DFT results

We ran scalar-relativistic MP2 on an isolated pair of neutral Sr atoms (lowest electronic state found, relative to the separate atoms) (remark: not checked against measurements) and found that its pair interaction energy at an interatomic distance of 0.3 Å is 9133.6 eV, its pair interaction energy at an interatomic distance of 0.5 Å is 2270.3 eV, its pair interaction energy at an interatomic distance of 0.6 Å is 1224.8 eV, its pair interaction energy at an interatomic distance of 0.7 Å is 726.0 eV, its pair interaction energy at an interatomic distance of 0.8 Å is 463.5 eV and its pair interaction energy at an interatomic distance of 0.9 Å is 308.4 eV.
We ran harmonic transition-state theory on RPBE//rev-vdW-DF2 on the reaction H<sub>2</sub>O* + Cl* → HCl* + OH* on Al-terminated γ-TiAl(110) and found that its log10 k<sub>b</sub> (s⁻¹ per site, unit coverages) at 300 °C is 10.1.
We ran transition-state theory on r²SCAN+rVV10 on tricarbonyl(cycloheptatriene)molybdenum adsorbed on a full inhibitor layer of trimethoxy(propyl)silane (bound by Si(nPr)(OMe)3 → SiC5H13O2* + CH2O* + ½ H2; 2.0 per nm²) on bare (110) face of molybdenum (1.54 nm² slab cell, gas phase at 10 Pa) (remark: not checked against measurements; it binds more strongly between the inhibitors; with estimated vibrations) and found that its base-10 logarithm of the equilibrium fractional coverage of the intact adsorbate at 250 °C, without reactions is -7.4.
We ran ωB97X-D3(BJ) on gaseous ZnMePh⁻ (doublet, anion of: methyl(phenyl)zinc) (remark: the ion is at best metastable) and found that its Hirshfeld charge on Zn is -0.02 e, its Hirshfeld charge of the methyl ligand is -0.43 e, its Hirshfeld charge on the phenyl ligand is -0.55 e, its Hirshfeld atomic spin population of zinc is 0.72, its Hirshfeld spin on the Me ligand is 0.13 and its Hirshfeld spin population on the phenyl ligand is 0.15.
We ran harmonic transition-state theory on optB88-vdW//rev-vdW-DF2 on SiF<sub>2</sub>CH<sub>3</sub>* → CH<sub>3</sub>* + SiF<sub>2</sub>* on Si-terminated RhSi(011) (MnP type, lattice parameters b < a < c) (remark: the same calculation in rev-vdW-DF2 missed its lab check on barriers) and found that its log10 k<sub>f</sub>(200 °C) in s⁻¹ is 5.7, its log10 k<sub>f</sub>(300 °C) in s⁻¹ is 6.9, its log10 k<sub>f</sub>(400 °C) in s⁻¹ is 7.7 and its log10 k<sub>b</sub> (s⁻¹ per site, unit coverages) at 300 °C is 2.5.
We ran transition-state theory on r²SCAN+rVV10 on the reaction O-[C3H9Si]* + AlEt3 → O-AlEt2* + [C3H9Si]Et (AlEt3 = triethylaluminium) at a full inhibitor layer of (dimethylamino)trimethylsilane (bound by SiMe3(NMe2) + H* → SiC3H9* + C2H7N; 0.7 per nm²) on methylated amorphous SiO<sub>2</sub> with 2.8 Si-CH<sub>3</sub>/nm² and 1.4 OH/nm² (model of SiOCH) (1.45 nm² slab cell, gas phase at 10 Pa) (remark: not checked against measurements; one patch of a glass that a learned potential made; the slab may have a lower form; with estimated vibrations) and found that its log10(ν / s⁻¹) of the reaction out of the adsorbed state at 250 °C is 11.1 and its log10(k/s⁻¹) from the adsorbed state at 250 °C is -5.0.
We ran r²SCAN+rVV10 + SOC on zinc–nitrogen-vacancy complex, with zinc on the boron sublattice, in a free-standing hexagonal BN monolayer (remark: such values missed their lab check) and found that its (-/0) level relative to the valence band maximum is 4.23 eV and its (0/-1) charge transition level relative to the vacuum level is -1.81 eV.
When wz-Al<sub>0.75</sub>Sc<sub>0.25</sub>N:Mg,Zr with 4.17% Mg and 4.17% Zr as percentages of all cation sites (zero external stress, random alloy modelled by one Al<sub>32</sub>Sc<sub>12</sub>Zr<sub>2</sub>Mg<sub>2</sub>N<sub>48</sub> SQS) is calculated with r²SCAN+rVV10, the effective CN of Mg is 4.0, the average bond length l<sub>av</sub> of Mg is 2.065 Å, the effective CN of N is 3.8 and the average bond length l<sub>av</sub> of N is 1.944 Å.